We ran DFT-r2SCAN on NiPt₆Mg₅ (space group Immm) and found that its density of states within about 0.4 eV of the Fermi level is 0.458 states/eV per atom.
We ran DFT (LDA) on an ordered Cs₀.₅Rb₀.₅BrF(110) slab (space group I4mm) (film thickness 11.8 Å) and found that its theoretical smallest direct gap is 2.426 eV.